Computed values

Compound; Space group; System; Method; Remark; E_form [eV]
Ba1 Sr1 Zn2; R3m, rhombohedral; neutral antisite barium on the strontium sublattice, 28-atom cell, μ_i = μ_i(pure element); SOGGA; doubtful: it includes the strain energy of another functional's geometry; -0.1